{"compound": "diamond(111), with one H on each top C atom", "system": "Zn atom (in C2H5Zn; bonded to C, and to C of the surface) of the adsorbed product of the step C-H* + ZnEt2 → C-ZnEt* + C2H6, coverage 1.14 per nm²", "method": "r2SCAN+rVV10", "remark": "the product may have lower forms", "bonded Zn–C distance [Å]": 1.94, "adsorbate–substrate bond distance d(Zn–C) [Å]": 1.97, "perpendicular height above the outermost heavy atom of the adsorbate-free substrate [Å]": 2.0}